DFT results

HSE run on Ta2CrRu (space group P4/mmm) (remark: without LO-TO splitting) finished: ω_max(Γ) = 319 1/cm
PET-OMat-S (machine-learned potential) run on cubic PtLaSb (space group F-43m) (remark: without LO-TO splitting) finished: ω_max(Γ) = 146 1/cm